First-principles data

Q: What does revTPSS give for CrRh2Pb in I4/mmm?
A: The magnetization M is 0.00 μB per atom.

Task: estimate the PBEsol result for CdFe$_{2}$Si in P4/mmm.
Answer: magnetization M 0.54 μB per atom

Task: estimate the r2SCAN result for Sn$_{3}$U in P4/mmm (under biaxial strain of +1.5% in the (110) plane).
Answer: DOS near E$_{F}$ (about ±0.4 eV) 0.681 states/eV per atom and maximum spin magnetic moment on a single atom 2.439 μB

Task: estimate the r2SCAN result for InCo$_{2}$Mn in Fm$\bar{3}$m.
Answer: magnetization M 1.45 μB per atom

Task: estimate the PBEsol result for CuAu$_{2}$PO$_{4}$ in P1 (keeping the Au$_{2}$CuAsO$_{4}$ lattice).
Answer: average distance from each atom to its closest neighbor 1.747 Å and P-site bond length averaged over the 4 nearest neighbours 1.569 Å

Q: What does PET-MAD-S 1.6 (machine-learned potential) give for Ba4Mo2SO7 in C2/m?
A: The mean atomic volume is 16.8 Å³/atom.

Task: estimate the r2SCAN result for NbLi$_{7}$O$_{6}$ in R3.
Answer: electron band mass 2.79 m_0

Q: What does r2SCAN give for Sn$_{4}$Mo$_{3}$ReW$_{4}$ in Amm2 (under biaxial strain of -0.75% in the (100) plane)?
A: The unit-cell parameter a is 4.520 Å, the b is 4.465 Å, the lattice constant c is 21.83 Å, the theoretical density is 12.70 g/cm3, the average distance from each atom to its closest neighbor is 2.717 Å and the minimum distance from Re to its nearest neighbors is 2.648 Å.

Q: What does SevenNet-0 (machine-learned potential) give for Ta$_{4}$Sb$_{2}$AsP in P$\bar{3}$m1 (remark: without LO-TO splitting)?
A: The highest phonon wavenumber at q = 0 (without LO–TO splitting) is 385 cm^-1.

Q: What does PBEsol give for AgCo4 in I4/m?
A: The magnetization M is 1.31 μB per atom.

Task: estimate the DD-r2SCANH result for K5BiO5 in C2/m.
Answer: theoretical band gap E$_{g}$ 3.16 eV

Q: What does HSE06+BSE give for Al$_{2}$LuYO$_{6}$ in P$\bar{3}$m1 (keeping the YLuSc$_{2}$O$_{6}$ lattice)?
A: The refractive index at 589 nm including excitonic effects is 1.965.

Q: What does rev-vdW-DF2 give for TaRbI$_{6}$ in C2/m?
A: The theoretical band gap E$_{g}$ is 0.55 eV.

Task: estimate the HSE06 result for Ga$_{3}$Co$_{4}$Mg in P4/mmm.
Answer: DOS near E$_{F}$ (about ±0.2 eV) 0.175 states/eV per atom, G$_{H}$ 114.3 GPa, Young's modulus (Voigt–Reuss–Hill average) 282.3 GPa, elastic stiffness coefficient c$_{11}$ 339.7 GPa, elastic stiffness coefficient c$_{12}$ 83.22 GPa and elastic stiffness coefficient c$_{13}$ 112.7 GPa

Q: What does LDA give for SnHgCuAgTe$_{4}$ in I$\bar{4}$ (+3% [100] uniaxial strain)?
A: The theoretical band gap E$_{g}$ is 0.00 eV.

Task: estimate the HSE06 result for Cd$_{3}$BeSeTe$_{3}$ in Amm2.
Answer: theoretical minimum direct band gap 1.753 eV and directionally averaged hole effective mass (harmonic mean) 0.268 m_0